1. NaAlGeO4 (P63, hexagonal): r2SCAN, of the electrons alone, at long wavelengths optical birefringence 0.001, refractive index (RI) 1.614
2. ZnBe2Cl6 (Ccce, orthorhombic): r2SCAN, of the electrons alone, at long wavelengths optical birefringence 0.078, refractive index (RI) 1.718
3. Ca(SCN)2 (Immm, orthorhombic): r2SCAN, of the electrons alone, at long wavelengths optical birefringence 0.582, refractive index (RI) 1.821
4. HgAsO3 (P-31m, trigonal): r2SCAN, of the electrons alone optical birefringence 0.315, refractive index (RI) 2.041
5. Ba2CaBr3Cl3 (P-62m, hexagonal): r2SCAN, of the electrons alone, at long wavelengths optical birefringence 0.046, refractive index (RI) 1.844
6. CaGeP2S6 (P21, monoclinic): r2SCAN, of the electrons alone, at long wavelengths optical birefringence 0.211, refractive index (RI) 2.484
7. FeOCl-type ZrNCl: r2SCAN, of the electrons alone, at long wavelengths optical birefringence 0.536, refractive index (RI) 2.237
8. LiBeP (P4/nmm, tetragonal): r2SCAN, of the electrons alone, at long wavelengths optical birefringence 0.304, refractive index (RI) 2.740